According to r2SCAN+D3(BJ), a neutral In-site vacancy (site 2 of 2) in cesium yttrium indium bromide (CsYIn2Br6) in R3 (30-atom cell, μ_i = μ_i(pure element)) has a formation enthalpy of 0.44 eV.

According to DFT-r2SCAN, a neutral F-site vacancy (site 1 of 2) in lithium magnesium cobalt fluoride (Li2MgCoF6) in R3 (40-atom cell, μ_i = μ_i(pure element)) (remark: doubtful: the cell's symmetry or starting geometry may have kept it from a lower structure) has a formation enthalpy of 6.21 eV.

According to DFT-HSE06, a neutral Cd-site vacancy (next to 2 Se and 2 Te) in Mg2Cd2SeTe3 in Pmm2 (32-atom cell, μ_i = μ_i(pure element)) has a formation enthalpy of 2.94 eV.

According to r2SCAN+D3(BJ)-ATM, a neutral N-site vacancy (4-fold site) in Zr5N5O2 in C2/m (36-atom cell, μ_i = μ_i(pure element)) has a formation enthalpy of 3.83 eV.

According to SevenNet-0 (machine-learned potential), a neutral Ca-on-Rh antisite defect in Ca2RhIn3 intermetallic in R-3m (24-atom cell, μ_i = μ_i(pure element)) (remark: doubtful: the cell, or its vacuum, may be too small for this result) has a formation enthalpy of 0.86 eV.

According to DFT (LDA), a neutral Pb vacancy in Rb2PbTe2 in Ibam (30-atom cell, from the pure elements) (remark: doubtful: it includes the strain energy of another functional's geometry) has a formation enthalpy of 1.15 eV.

According to SevenNet-l3i5 (machine-learned potential), neutral interstitial H in lanthanum iridium tin germanide (La2Ir4Sn3Ge) in P-4m2 (30-atom cell, μ_i = μ_i(pure element)) has a formation enthalpy of -0.27 eV.

At the DFT-r2SCAN level, a neutral Al-on-Sb antisite defect in Al5P4Sb in I-4 (40-atom cell, μ_i = μ_i(pure element)) shows a formation enthalpy of 3.27 eV.

At the SevenNet-0 (machine-learned potential) level, a neutral Mg-on-Ni antisite defect in MgLaNi2Ga2 intermetallic in P-3m1 (24-atom cell, μ_i = μ_i(pure element)) shows a formation enthalpy of 0.96 eV.

According to r2SCAN+rVV10, a neutral Mo-on-W antisite defect in WMo2Se2Te4 in P-6m2 (36-atom cell, μ_i = μ_i(pure element)) has a formation enthalpy of -0.48 eV.

At the DFT-HSE06 level, a neutral C interstitial in Ca2AgAl7 in P4mm (40-atom cell, from the pure elements) (remark: doubtful: it includes the strain energy of another functional's geometry) shows a formation enthalpy of 2.57 eV.

According to DFT-r2SCAN, a neutral Al vacancy (12-fold site) in ScV4Al8 in I4/mmm (26-atom cell, from the pure elements) has a formation enthalpy of 3.09 eV.

At the PET-MAD-S 1.6 (machine-learned potential) level, a neutral Pt-on-Ru antisite defect (next to 6 Pt and 6 Ru) in Ru5Pt3 intermetallic in Cmm2 (supercell size: 32 atoms, chemical potential limit: Ru-rich) shows a formation enthalpy of 0.26 eV.

According to DFT (LDA), a neutral Cs-site vacancy in cesium rubidium lithium selenide (CsRbLi2Se2) in P4mm (48-atom cell, μ_i = μ_i(pure element)) (remark: doubtful: it includes the strain energy of another functional's geometry) has a formation enthalpy of 2.94 eV.

According to optB88-vdW, a neutral C vacancy (next to 4 Si) in SiC in Amm2 (48-atom cell, C-rich) (remark: doubtful: it includes the strain energy of another functional's geometry) has a formation enthalpy of 1.57 eV.

According to DFT-r2SCAN, neutral interstitial C in niobium indium antimonide (Nb12InSb3) in Pmmm (32-atom cell, μ_i = μ_i(pure element)) has a formation enthalpy of 1.49 eV.

At the DFT-PBEsol level, a neutral Ni-on-Hf antisite defect (15-fold site) in Hf5IrNi2 intermetallic in Fmmm (32-atom cell, μ_i = μ_i(pure element)) shows a formation enthalpy of 0.87 eV.

According to DFT-r2SCAN, a neutral Pd-site vacancy (site 1 of 4) in Pd13Tl9 intermetallic in P-3m1 (supercell size: 44 atoms, chemical potential limit: Tl-rich) has a formation enthalpy of 0.63 eV.

According to PET-OMat-S (machine-learned potential), neutral interstitial H in lanthanum nickel gold arsenide (La2Ni3AuAs4) in P-4m2 (30-atom cell, μ_i = μ_i(pure element)) has a formation enthalpy of 0.31 eV.

At the PBEsol+D3 level, a neutral Si-site vacancy in GeSiO4 in P-421m (24-atom cell, μ_i = μ_i(pure element)) (remark: doubtful: it includes the strain energy of another functional's geometry) shows a formation enthalpy of 14.69 eV.

According to DFT-PBEsol, a neutral Ca vacancy (site 2 of 2) in CaSb in P-62m (36-atom cell, Sb-rich) (remark: doubtful) has a formation enthalpy of 1.91 eV.

At the DFT-r2SCAN level, a neutral Mg-site vacancy in MgLa4Zn intermetallic in P4/mmm (24-atom cell, μ_i = μ_i(pure element)) shows a formation enthalpy of 1.12 eV.

According to N12, a neutral Mo-site vacancy in Sc2MoGa5 intermetallic in I4mm (32-atom cell, μ_i = μ_i(pure element)) (remark: doubtful: it includes the strain energy of another functional's geometry) has a formation enthalpy of 1.47 eV.

At the rev-vdW-DF2 level, a neutral S-on-Se antisite defect (site 5 of 6) in TaSn3S2Se6 in P3m1 (36-atom cell, μ_i = μ_i(pure element)) (remark: doubtful: it includes the strain energy of another functional's geometry) shows a formation enthalpy of -0.35 eV.